First-principles data

| compound | symmetry | case | method | Sn isomer shift relative to CaSnO3 or SnO2 [mm/s] | Sn quadrupole splitting [mm/s] | principal EFG component Vzz at the Sn site [×10²¹ V/m²] | EFG asymmetry (Sn) |
|---|---|---|---|---|---|---|---|
| Sr4SnBi | P4/mmm | 119Sn Mössbauer spectroscopy | r²SCAN | 1.80 | -0.08 | 0.98 | 0.00 |